Te5Zr2 (C2/m) by r2SCAN+rVV10 → mass per unit volume 6.02 g/cm^3, energy above the lowest-energy combination of other phases 26 meV atom⁻¹, E_coh 4.40 eV atom⁻¹, DOS at the Fermi level 0.05 per eV per atom
FeY (R-3m) by DFT-r2SCAN → highest magnetic moment on any atom 2.37 Bohr magnetons, magnetic polarization J 0.41 T, magnitude of the spin polarization at the Fermi level 28 %, energetic preference for ferromagnetism over the lowest-lying alternative ordering 26.9 meV per magnetic atom
MnSe3Zr (P4/nmm) by r2SCAN+rVV10 → V/N 23.3 Å3/atom
Co3CrP2 (P21/m) by DFT-r2SCAN → net magnetic moment μ 0.00 μB/atom